Calculated properties

Formula, System, Functional, Remark, Result
amorphous SiO2 with 4.1 OH per nm², "methanethiol adsorbed, 1.45 nm² cell, gas at 10 Pa", transition-state theory on rev-vdW-DF2//r2SCAN+rVV10, not checked against measurements; one patch of a glass that a learned potential made; the slab has a lower form, "log10 of the equilibrium fractional coverage by the intact molecule at 250 °C, ignoring reactions -5.7"
amorphous Si₃N₄ with surface densities of 4.3 NH₂ and 4.3 NH per nm², "H2O adsorbed on a full inhibitor layer of benzotriazole (bound by benzotriazole + NH2* → C6H4N3* + NH3; 3.4 per nm²), lateral cell area 1.16 nm², under 10 Pa of gas", transition-state theory on r2SCAN+rVV10, this method missed its lab check on layers' densities and losses; one patch of a glass that a learned potential made; the slab has a lower form, "log10 of the equilibrium fractional coverage by the intact molecule at 250 °C, ignoring reactions -5.8"
pristine Mo(110), "butylamine adsorbed, lateral cell area 1.12 nm², under 10 Pa of gas", transition-state theory on r2SCAN+rVV10, -, "log10 of the equilibrium fractional coverage by the intact molecule at 250 °C, ignoring reactions 0.0"
pristine Cu(111), "trichloro(cyclopentadienyl)hafnium adsorbed on a full inhibitor layer of aniline (bound by aniline → C6H6N* + ½ H2; 5.4 per nm²), lateral cell area 1.48 nm², under 10 Pa of gas", transition-state theory on r2SCAN+rVV10, not checked against measurements; with estimated vibrations, "log10 of the equilibrium fractional coverage by the intact molecule at 250 °C, ignoring reactions -10.3"
amorphous Al2O3 with 7.2 OH per nm², "MoO2Cl2 adsorbed on a full inhibitor layer of acetylacetone (enol) (bound by Hacac + OH* → C5H7O2* + H2O; 3.6 per nm²), 1.11 nm² cell, gas at 10 Pa", transition-state theory on rev-vdW-DF2//r2SCAN+rVV10, not checked against measurements; one patch of a glass that a learned potential made; the slab has a lower form; with estimated vibrations, "log10 of the equilibrium fractional coverage by the intact molecule at 400 °C, ignoring reactions -10.8"
pristine W(110), "(cyclopentadienyl)tris(dimethylamido)hafnium adsorbed on a full inhibitor layer of methanesulfonic acid (bound by MeSO3H → CH3SO3* + ½ H2; 6.1 per nm²), lateral cell area 1.48 nm², under 10 Pa of gas", transition-state theory on r2SCAN+rVV10, not checked against measurements; with estimated vibrations, "log10 of the equilibrium fractional coverage by the intact molecule at 250 °C, ignoring reactions -8.0"
pristine Ru(0001), "RuO4 adsorbed on a full inhibitor layer of bis(dimethylamino)dimethylsilane (bound by SiMe2(NMe2)2 → SiC6H17N2* + ½ H2; 1.9 per nm²), less one molecule per cell,, lateral cell area 1.57 nm², under 10 Pa of gas", transition-state theory on optB88-vdW//r2SCAN+rVV10, not checked against measurements; with estimated vibrations, "log10 of the equilibrium fractional coverage by the intact molecule at 250 °C, ignoring reactions 0.0"
hydroxylated monoclinic ZrO₂ (-111) surface with a bridging OH density of 4.5 nm⁻², "H2O adsorbed on a full inhibitor layer of butanethiol (bound by BuSH + OH* → C4H9S* + H2O; 3.0 per nm²), lateral cell area 1.33 nm², under 10 Pa of gas", transition-state theory on rev-vdW-DF2//r2SCAN+rVV10, r2SCAN+rVV10 missed its lab check on layers' densities and losses, "log10 of the equilibrium fractional coverage by the intact molecule at 250 °C, ignoring reactions -4.9"
amorphous HfO₂ film surface with an areal OH density of 6.7/nm², "MoCl5 adsorbed on a full inhibitor layer of bis(dimethylamino)dimethylsilane (bound by SiMe2(NMe2)2 + H* → SiC4H12N* + C2H7N; 1.7 per nm²), lateral cell area 1.19 nm², under 10 Pa of gas", transition-state theory on rev-vdW-DF2//r2SCAN+rVV10, not checked against measurements; one patch of a glass that a learned potential made; with estimated vibrations, "log10 of the equilibrium fractional coverage by the intact molecule at 400 °C, ignoring reactions -9.2"
"NH₂/NH₃-terminated AlN(0001), with NH₂ on 3/4 and NH₃ on 1/4 of the topmost Al atoms", "bis(acetylacetonato)dioxomolybdenum adsorbed, lateral cell area 1.00 nm², under 10 Pa of gas", transition-state theory on r2SCAN+rVV10, not checked against measurements; crowded by its periodic images; the polar slab has an unscreened field, "log10 of the equilibrium fractional coverage by the intact molecule at 250 °C, ignoring reactions -6.1"
"(0001) surface of wurtzite CoO bearing 5.7 bridging OH groups per square nanometre, representing cobalt native oxide", "tetrakis(ethylmethylamido)hafnium adsorbed, lateral cell area 1.40 nm², under 10 Pa of gas", transition-state theory on optB88-vdW//r2SCAN+rVV10, not checked against measurements; includes a rearrangement of the surface; this method nearly closes the oxide's gap, "log10 of the equilibrium fractional coverage by the intact molecule at 250 °C, ignoring reactions -0.1"
amorphous Ta₂O₅ film surface with an areal OH density of 4.7/nm², "(benzene)(1,3-cyclohexadiene)ruthenium adsorbed, lateral cell area 1.27 nm², under 10 Pa of gas", transition-state theory on rev-vdW-DF2//r2SCAN+rVV10, not checked against measurements; one patch of a glass that a learned potential made; the slab has a lower form, "log10 of the equilibrium fractional coverage by the intact molecule at 250 °C, ignoring reactions -4.9"
clean (100)-oriented TiN surface, "MoF6 adsorbed on a full inhibitor layer of acetylacetone (enol) (bound by Hacac → C5H7O2* + ½ H2; 3.4 per nm²), lateral cell area 1.78 nm², under 10 Pa of gas", transition-state theory on rev-vdW-DF2//r2SCAN+rVV10, "not checked against measurements; each molecule is taken to wait as the bound ion; its electronic state is in doubt; the adsorbed precursor is ionized, so this holds only at about one per cell; with estimated vibrations", "log10 of the equilibrium fractional coverage by the intact molecule at 400 °C, ignoring reactions -0.1"
amorphous TiO₂ film surface with an areal OH density of 4.1/nm², "(cyclopentadienyl)trimethoxohafnium adsorbed, lateral cell area 1.46 nm², under 10 Pa of gas", transition-state theory on rev-vdW-DF2//r2SCAN+rVV10, not checked against measurements; one patch of a glass that a learned potential made, "log10 of the equilibrium fractional coverage by the intact molecule at 250 °C, ignoring reactions -3.1"